{"formula": "low-cristobalite SiO2(101) with 4.9 OCH3 per square nanometre", "case": "etch step (*O)3Si(OCH3) + HF(g) → (*O)3SiF + CH3OH(g) (HF replacing OCH3), supercell cross-section 1.63 nm²", "xc": "r2SCAN+rVV10", "ZPE correction to the activation energy from the adsorbed state [eV]": -0.03, "ZPE correction to the transition-state energy relative to the separated reactants [eV]": 0.06, "ZPE correction to the reactant adsorption energy [eV]": 0.09, "ZPE correction to the reaction energy (separated reactants → separated products) [eV]": 0.05}